At the r²SCAN level, Cu2 Ga2 S1 Te3 (space group C2, no. 5) (ε_biax = -1% in the (001) plane) shows a lowest optical phonon at the zone centre (negative if imaginary) of 62.74 cm⁻¹.
According to PBEsol, Ge2 Hg2 P3 Sb1 (space group C2, no. 5) (in the Cd2Ge2P3Sb lattice) has a lowest optical phonon at the zone centre (negative if imaginary) of 30.53 cm⁻¹.